{"formula": "monoclinic hafnium oxide", "case": "Si-C pair (Si_Hf–C_O), on the O site with 3 Hf neighbours at a mean 2.08 Å, net spin 1 μB at charge +3 and 0 μB at charge +2", "xc": "r²SCAN", "remark": "it has rearranged away from the named sites; such energies were too low in their lab check", "vertical emission energy for radiative capture of an electron by the defect in charge state +3 [eV]": 1.38, "optical ionization energy (vertical) for electron detrapping from charge +2 [eV]": 4.07}
{"formula": "diamond cubic silicon", "sg": "Fd3̄m", "case": "Al-Al pair (Al_Si–Al_Si), net spin 0 μB at charge 0 and 1 μB at charge -1", "xc": "DD-r2SCAN", "remark": "such values missed their lab check", "vertical emission energy for radiative capture of an electron by the defect in charge state 0 [eV]": 0.50, "optical ionization energy (vertical) for electron detrapping from charge -1 [eV]": 0.91, "vertical PL energy, valence band hole captured by the defect at q = -1 [eV]": 0.24, "E_abs for hole photoemission to the valence band from q = 0 (vertical) [eV]": 0.65}
{"formula": "4H-silicon carbide", "case": "H-vacancy pair (Hᵢ–Va_C), on the quasi-cubic site of C, net spin 1 μB at charge +2 and 0 μB at charge +1, in a metastable form at charge +2", "xc": "DD-r2SCAN", "remark": "one charge is never the lowest (negative U); such values missed their lab check", "vertical emission energy for radiative capture of an electron by the defect in charge state +2 [eV]": 1.79, "optical ionization energy (vertical) for electron detrapping from charge +1 [eV]": 3.49, "E_abs for hole photoemission to the valence band from q = +2 (vertical) [eV]": 1.71}
{"formula": "monoclinic zirconia", "case": "O-site As (As_O), on the O site with 3 Zr neighbours at a mean 2.09 Å, net spin 1 μB at charge +2 and 0 μB at charge +1", "xc": "DD-r2SCAN", "remark": "it has rearranged away from the named sites; one charge is never the lowest (negative U); such values missed their lab check", "vertical emission energy for radiative capture of an electron by the defect in charge state +2 [eV]": 1.96, "optical ionization energy (vertical) for electron detrapping from charge +1 [eV]": 3.98}
{"formula": "beta-silicon nitride", "case": "Si-B pair (Si_N–B_Si), on the N site with 3 Si neighbours at a mean 1.74 Å, net spin 1 μB at charge -1 and 0 μB at charge -2, in a metastable form at charge -1", "xc": "HSE", "remark": "one charge is never the lowest (negative U); the same atoms are lower as another defect; such energies were too low in their lab check", "vertical emission energy for radiative capture of an electron by the defect in charge state -1 [eV]": 1.28, "optical ionization energy (vertical) for electron detrapping from charge -2 [eV]": 3.20, "vertical PL energy, valence band hole captured by the defect at q = -2 [eV]": 2.56, "E_abs for hole photoemission to the valence band from q = -1 (vertical) [eV]": 4.48}